Simulation summary

Task: estimate the optB88-vdW//rev-vdW-DF2 result for Al(C2H5)2F/RhAl(110) with mixed Al/Rh termination (remark: the same calculation in rev-vdW-DF2 missed its lab check).
Answer: adsorption energy E_ads (negative = bound) -1.90 eV and formation energy (reference phases: Al(s), CH4(g), HF(g), H2(g)) -0.64 eV

Q: What does scalar-relativistic r2SCAN give for the hydrogen–selenium neutral-atom pair in isolation (lowest-lying state found, unrestricted orbitals)?
A: The Nα − Nβ at R = 0.25 Å is 1, the Nα − Nβ at R = 0.3 Å is 1, the Nα − Nβ at R = 0.35 Å is 1, the Nα − Nβ at R = 0.4 Å is 1, the Nα − Nβ at R = 0.45 Å is 1 and the Nα − Nβ at R = 0.5 Å is 1.

Task: estimate the HSE06 at r2SCAN's lattice result for a B-on-Si substitution neighboring a missing N atom in beta-silicon nitride (charge +2, Cs symmetry, local vibrational mode: the only one, mainly a stretch of N-B) (remark: may lie within the host's longitudinal optical band).
Answer: ν_harm 1190 cm^-1

Task: estimate the HSE06 on r2SCAN geometries result for a Ga atom (bonded to 4 O; 2.90 Å from the defect) at interstitial H (charge +1; as a hydroxyl; nearest metals In at 2.6 Å, In at 2.7 Å, In at 2.7 Å, Ga at 2.9 Å and In at 3.0 Å) in a-In–Ga–Zn–O with cation ratio In:Ga:Zn = 10:1:1 (remark: such values missed their lab check; a learned potential made the glass; the sign means little, as η is near 1).
Answer: ⁷¹Ga quadrupolar coupling constant C_Q 15.3 MHz

Q: What does BEEF-vdW + harmonic transition-state theory on rescaled rev-vdW-DF2 geometries and vibrations give for subsurface H migration toward the (100) surface of Pd (H_sub → H_ads without quantum tunneling, 1.6 atoms nm⁻², minimum-energy sites, subsurface site taken within the first 2.15 Å)?
A: The rate constant at 200 °C expressed as log₁₀(k/s⁻¹) is 12.8, the rate constant at 300 °C expressed as log₁₀(k/s⁻¹) is 12.9 and the rate constant at 400 °C expressed as log₁₀(k/s⁻¹) is 13.0.

Q: What does ωB97X-D3(BJ) give for gaseous SbOCl2⁻ (singlet, anion of: dichlorooxoantimony)?
A: The net atomic charge of antimony in the Hirshfeld scheme is 0.30 e, the net atomic charge of oxygen in the Hirshfeld scheme is -0.57 e and the q_Hirshfeld per Cl atom is -0.37 e.

Q: What does LAK + Boltzmann transport give for Al-terminated C15 Al2La(100) with a flat, clean surface (primitive surface unit cell) (remark: the same calculation in r2SCAN missed its lab check on pure metals)?
A: The diffuse scattering fraction 1 - p (0 for specular scattering) is 0.400, the thickness-normalized surface resistivity contribution, Δρ·t per surface, thick film, current-direction average is 12.68 μΩ cm nm, the size-effect resistivity increase × thickness for one surface (thick film, J ∥ lower-ρ axis of an orthogonal in-plane pair) is 12.26 μΩ cm nm, the thick-film (ρ − ρ_bulk)·d per surface for current along the more resistive of two perpendicular in-plane axes is 13.10 μΩ cm nm, the pre-relaxation diffuseness 1 - p of electron scattering (0 if perfectly specular) is 0.339 and the resistivity size-effect coefficient per surface, Δρ × t, thick-film limit, diffuse limit (p = 0) is 31.70 μΩ cm nm.

Task: estimate the r²SCAN result for Zn solute at the Σ7(321)[-111] STGB of fcc Cu (substitutional at the most open Cu site, one solute per 0.96 nm²) (remark: this method missed its lab check).
Answer: segregation energy ΔE_seg from a bulk Cu substitutional site (negative if bound) -0.13 eV

Task: estimate the r²SCAN result for GeNi2Sr in P63/mmc, hexagonal (remark: not checked against measurements).
Answer: Sr-s fraction of the projected DOS at the Fermi energy 6 %, PDOS_Sr-p(EF)/ΣPDOS(EF) 1 %, Sr d contribution to the projected density of states at the Fermi level 4 %, Ni-s fraction of the projected DOS at the Fermi energy 8 %, PDOS_Ni-p(EF)/ΣPDOS(EF) 4 % and Ni d contribution to the projected density of states at the Fermi level 54 %

Q: What does r²SCAN give for Cl_O in a-InGaZnO4 (O position, pre-defect bond distances (Å): 1.97 (Zn), 2.01 (Ga), 2.11 (In), 2.54 (In)) (remark: a learned potential made the glass; not checked against measurements; one site in one model)?
A: The reaction energy Er for occupying the vacant O site from ½Cl2 (charge state going from 0 to +1, electron chemical potential at the CBM, negative if downhill) is -2.33 eV and the reaction energy Er for occupying the vacant O site from ½Cl2 (charge state going from +2 to +1, electron chemical potential at the CBM, negative if downhill) is -2.31 eV.

Q: What does CCSD(T)//PBE0-D3(BJ) give for the gas-phase reaction InH2(vinyl) → InH3 + C2H2 (remark: not checked against measurements)?
A: The reaction enthalpy ΔHr at T = 298 K is 155.2 kJ mol⁻¹.

Q: What does r2SCAN+rVV10 give for the polar Pca2₁ phase of Hf0.5Zr0.5O2 with 3.12 cat.% Ca and compensating vacancies on 1.56% of O sites ((001) film under -2% biaxial strain, one quasirandom Zr16Hf15CaO63 supercell, lowest of the unconstrained polarization-reversal paths found, 32 f.u. reversed) (remark: not checked against measurements; the path passes a structure below both polar states)?
A: The barrier height for polarization switching is 30.6 meV per formula unit.